Simulation summary

Within PBEsol ΔSCF on HSE06 geometries, a Ga atom (bonded to 2 N at 1.84 to 1.85 Å and 1 O at 1.92 Å; 1.9 Å from the defect's centre; 1.5 Å into the Al0.25Ga0.75N from the interface at the Ga face (0001) of Al0.25Ga0.75N) at an N vacancy (charge +3; 1.5 Å into the Al0.25Ga0.75N from the interface at the Ga face (0001) of Al0.25Ga0.75N) in a stack of Al2O3 film on the Al0.25Ga0.75N(0001) substrate (remark: atoms' shifts narrowly missed their lab check; one small model of the interface; the glass has partly ordered; includes a wider rearrangement of the stack; atoms move off their sites) is found to have a total Ga 2p BE shift minus its initial-state part (ref. mean line inside defect-free Al0.25Ga0.75N) of 0.06 eV.